Computed values

Task: estimate the DFT (r2SCAN) result for Ti2TaNbAl12 in P4/mmm.
Answer: density of states within about 0.4 eV of the Fermi energy 0.289 states/eV per atom

Q: What does WC give for Pt substituting for Pd (site 1 of 4) in MoPd9Ag2 in P4/mmm (1 in 18)?
A: The density of states within about 0.4 eV of the Fermi energy is 0.993 states/eV per atom.

Task: estimate the DFT (r2SCAN) result for Hf5ScN5 in P-1, #2.
Answer: density of states within about 0.4 eV of the Fermi energy 0.309 states/eV per atom

Task: estimate the hybrid DFT (HSE06) result for Sn5Ge7 in P-4m2, #115.
Answer: density of states within about 0.4 eV of the Fermi energy 0.051 states/eV per atom